[HSE06] Mg2Zn2S3Se (R3m): enthalpy of formation = -1.22 eV per atom
[PBEsol] ordered ZnTe0.4S0.2Se0.4 (P1), P1-type order, 61% pairs of dissimilar atoms: enthalpy of formation = -0.57 eV per atom
[HSE06] Cd2SrTe4Y (Imma), Imma-type order, 62% pairs of dissimilar atoms (remark: doubtful: it includes the strain energy of another functional's geometry): enthalpy of formation = -1.04 eV per atom
[PBEsol] Ag2Al2Y (I4/mmm): enthalpy of formation = -0.33 eV per atom
[PBEsol] calcium dicarbide-II (C2/c): enthalpy of formation = 0.06 eV per atom [measured: CaC2 (I4/mmm): formation enthalpy -62.7 kJ/mol (298 K)]
[MS-B86bl] GeIr3 (Pm-3m): enthalpy of formation = 0.03 eV per atom
[r2SCAN] YPdMn (Pmma) (remark: not the ground state; doubtful: a missing or small moment may come from starting with too little spin, or none): enthalpy of formation = -0.09 eV per atom
[MACE-MPA-0 (machine-learned potential)] YSi2 (Cmcm): enthalpy of formation = -0.52 eV per atom
[HSE06] CuV3 (Cmmm): enthalpy of formation = 0.01 eV per atom
[r2SCAN] Gd2MoO6 (I-42m) (remark: doubtful: it includes the strain energy of another functional's geometry): enthalpy of formation = -3.11 eV per atom
[PBEsol] Al2Mg3O6 (R3m): enthalpy of formation = -2.78 eV per atom
[OFR2] CuClI (P-1) (remark: doubtful: it includes the strain energy of another functional's geometry): enthalpy of formation = -0.48 eV per atom
[WC] CaAgTeF (P4/nmm) (remark: doubtful: it includes the strain energy of another functional's geometry): enthalpy of formation = -1.93 eV per atom
[SOGGA] MgS2Sn (P4/nmm): enthalpy of formation = -0.89 eV per atom
[PBEsol] GdMnRuSn2 (I-4m2): enthalpy of formation = -0.26 eV per atom
[r2SCAN] ordered Sr2.5Ca0.5Hg2 (P4/mmm): enthalpy of formation = -0.47 eV per atom
[PBEsol] F6Mn2Pb (P-31m): enthalpy of formation = -2.28 eV per atom
[MACE-MPA-0 (machine-learned potential)] Ta2TiSiC4 (P3m1), P3m1 order with 20% unlike pairs: enthalpy of formation = -0.08 eV per atom
[LAK] AlC2W2Zr (P63/mmc) (remark: doubtful: it includes the strain energy of another functional's geometry): enthalpy of formation = -0.32 eV per atom
[TPSS] Hg2MgPb2Te5 (Imm2) (remark: doubtful: it includes the strain energy of another functional's geometry): enthalpy of formation = -0.27 eV per atom
[r²SCAN+rVV10] ordered Hf0.5Zr0.5S1.5Te0.5 (P3m1): enthalpy of formation = -1.65 eV per atom
[HSE06+D3(BJ)] Zr3S2Se2Te2 (P3m1), P3m1 order with 17% unlike pairs (remark: doubtful: it includes the strain energy of another functional's geometry): enthalpy of formation = -1.45 eV per atom
[r²SCAN+rVV10] ordered Mg0.5Hg0.5S (P21/m): enthalpy of formation = -0.86 eV per atom
[SevenNet-0 (machine-learned potential)] Cu5Ru3Ti8 (P4mm): enthalpy of formation = -0.28 eV per atom
[PET-MAD-S 1.6 (machine-learned potential)] C2P2Sc3V (P-3m1): enthalpy of formation = -0.92 eV per atom
[MACE-MPA-0+D3(BJ) (machine-learned potential)] HfZr3S8 (P-4m2): enthalpy of formation = -1.46 eV per atom
[PET-OMat-S (machine-learned potential)] Sn2Ti (Fddd): enthalpy of formation = -0.26 eV per atom
[r²SCAN+D3(BJ)] C4F6I2Te (C2/c): enthalpy of formation = -0.82 eV per atom
[PBEsol] HfPd8 (I4/mmm): enthalpy of formation = -0.45 eV per atom
[r²SCAN+SOC] HfMo2N2 (Immm): enthalpy of formation = -0.74 eV per atom
[PET-OMat-S+D3(BJ) (machine-learned potential)] Hg8SeTe7 (Pmm2): enthalpy of formation = -0.09 eV per atom
[r²SCAN+SOC] AsW (Cmcm): enthalpy of formation = 0.21 eV per atom